orthorhombic Cu₄La₃Sb₄ [Immm], (107) surface, slab: large
functional: r2SCAN
adsorption energy of O by r2SCAN: -1.919 eV

cubic Fe₁₁Si₅ [Pm3̄m], (110) surface
functional: r2SCAN
adsorption energy of O by r2SCAN: -1.225 eV

cubic OsTcNb₂ [Fm3̄m], (110) surface
functional: r2SCAN
adsorption energy of O by r2SCAN: -2.574 eV

C14 Mn₂Ti, (101̄0) surface
functional: r2SCAN
adsorption energy of O by r2SCAN: -2.92 eV
adsorption energy of N by r2SCAN: -2.46 eV
adsorption energy of N less that of O by r2SCAN: 0.466 eV

orthorhombic GaFeMn [Pnma], (210) surface
functional: r2SCAN
adsorption energy of O by r2SCAN: -0.76 eV
adsorption energy of N by r2SCAN: -0.91 eV
adsorption energy of N less that of O by r2SCAN: -0.149 eV

orthorhombic Co₂WB₄ [Immm], (112) surface
functional: r2SCAN
adsorption energy of O by r2SCAN: -0.761 eV

orthorhombic Ag₂SiTe₂Se [Imm2], (100) surface
functional: r2SCAN
adsorption energy of O by r2SCAN: 0.335 eV
adsorption energy of OOH by r2SCAN: 2.45 eV
adsorption energy of O less that of OOH by r2SCAN: -2.11 eV

B2 CoGa [Pm-3m], (110) surface
functional: r2SCAN
adsorption energy of O by r2SCAN: 0.06 eV
adsorption energy of C by r2SCAN: 2.68 eV
adsorption energy of C less that of O by r2SCAN: 2.627 eV

tetragonal SnPd₅Te₂ [I4/mmm], (001) surface
functional: r2SCAN
adsorption energy of O by r2SCAN: 2.54 eV
adsorption energy of CO by r2SCAN: -0.04 eV
adsorption energy of O less that of CO by r2SCAN: 2.581 eV

tetragonal PtRu₂ [I4/mmm]
functional: r2SCAN
adsorption energy of O by r2SCAN: -0.58 eV
adsorption energy of CO by r2SCAN: -2.26 eV
adsorption energy of O less that of CO by r2SCAN: 1.683 eV

hexagonal VB₂, (101̄1) surface
functional: r2SCAN
adsorption energy of O by r2SCAN: -1.281 eV

tetragonal MoTa₄C₄ [I4/m], (001) surface
functional: r2SCAN
adsorption energy of O by r2SCAN: -1.30 eV
adsorption energy of C by r2SCAN: 0.46 eV
adsorption energy of C less that of O by r2SCAN: 1.75 eV

CrB-type PtHf, (111) surface
functional: r2SCAN
adsorption energy of O by r2SCAN: -2.186 eV

cubic GaPdV₆ [Pm3̄], (100) surface
functional: r2SCAN
adsorption energy of O by r2SCAN: -2.705 eV

TaBe3 [R-3m], (0001) surface
functional: r2SCAN
adsorption energy of O by r2SCAN: -2.479 eV

Ti2Ni3Zn [P63/mmc], (0001) surface
functional: r2SCAN
adsorption energy of O by r2SCAN: -1.496 eV